Calculated properties

* CaIrSn (space group P4/nmm, No. 129), biaxially strained by -1.5% in the (001) plane: r²SCAN unit-cell edge length a 4.358 Å, unit cell dimension c 7.166 Å, ρ_calc 8.566 g/cm³, average nearest-neighbour interatomic distance 2.815 Å, shortest center-to-vertex distance in the Ir coordination polyhedron 2.671 Å, distance from iridium to the furthest atom in its first coordination sphere 2.671 Å
* Ta8Au (space group I4/mmm): r²SCAN unit-cell edge length a 9.669 Å, unit cell dimension c 3.446 Å, ρ_calc 16.95 g/cm³, average nearest-neighbour interatomic distance 2.838 Å
* manganese disulphide (space group Pa-3, No. 205): r²SCAN unit-cell edge length a 5.526 Å, ρ_calc 4.686 g/cm³, average nearest-neighbour interatomic distance 2.248 Å [experiment: MnS2 (hauerite, Pa-3): density = 3.5 g/cm³ (specific gravity of natural mineral)]
* Zr₃SSe₅ (space group P3m1, No. 156), at a pressure of 4 GPa: r2SCAN+D3(BJ) unit-cell edge length a 3.699 Å, unit cell dimension c 17.39 Å, ρ_calc 5.645 g/cm³, average nearest-neighbour interatomic distance 2.635 Å, shortest center-to-vertex distance in the Zr coordination polyhedron 2.544 Å, distance from zirconium to the furthest atom in its first coordination sphere 2.673 Å
* NiSi2 (space group Fm-3m): r²SCAN unit-cell edge length a 5.385 Å, ρ_calc 4.885 g/cm³, average nearest-neighbour interatomic distance 2.332 Å, mean bond length at the Ni site for 8-fold coordination 2.332 Å [experiment: a = 5.39 Å (fluorite), density = 4.859 g/cm³ (C1, X-ray)]
* CaZr2TeO8 (space group Cmmm), +3% biaxial strain in the (001) plane: HSE unit-cell edge length a 6.946 Å, b lattice parameter 7.082 Å, unit cell dimension c 6.472 Å, ρ_calc 4.988 g/cm³, average nearest-neighbour interatomic distance 1.999 Å, shortest center-to-vertex distance in the Te coordination polyhedron 1.920 Å
* Rb₄Br₃I (space group Cmmm, No. 65): r²SCAN unit-cell edge length a 9.974 Å, b lattice parameter 14.10 Å, unit cell dimension c 4.983 Å, ρ_calc 3.358 g/cm³, average nearest-neighbour interatomic distance 3.485 Å, mean bond length at the Rb site for 6-fold coordination 3.526 Å
* rocksalt hafnium monocarbide: r²SCAN unit-cell edge length a 4.641 Å, ρ_calc 12.66 g/cm³, average nearest-neighbour interatomic distance 2.320 Å, mean bond length at the Hf site for 6-fold coordination 2.320 Å [experiment: a = 4.638 Å (fcc), density = 12.67 g/cm³ (fcc)]
* CuAgAl₂C₂O₂Cl₈ (space group P1, No. 1), uniaxial [010] strain of +1.5%: r2SCAN+D3(BJ) unit-cell edge length a 6.837 Å, b lattice parameter 7.080 Å, unit cell dimension c 8.535 Å, ρ_calc 2.462 g/cm³, average nearest-neighbour interatomic distance 1.864 Å, shortest center-to-vertex distance in the O coordination polyhedron 1.124 Å
* LaPtGa2Al (space group Imm2): r²SCAN unit-cell edge length a 4.292 Å, b lattice parameter 4.362 Å, unit cell dimension c 10.71 Å, ρ_calc 8.290 g/cm³, average nearest-neighbour interatomic distance 2.634 Å
* VPbO2 (space group R-3m), +3% uniaxial strain along [1-100]: GGA-PBEsol unit-cell edge length a 3.145 Å, unit cell dimension c 20.56 Å, ρ_calc 8.434 g/cm³, average nearest-neighbour interatomic distance 2.130 Å, shortest center-to-vertex distance in the O coordination polyhedron 2.013 Å, distance from oxygen to the furthest atom in its first coordination sphere 2.055 Å
* beryllia (space group P6₃/m, No. 176): r²SCAN unit-cell edge length a 6.389 Å, unit cell dimension c 2.746 Å, ρ_calc 2.567 g/cm³, average nearest-neighbour interatomic distance 1.580 Å [experiment: BeO (alpha, P63mc): density = 3.03 g/cm³ (300 K)]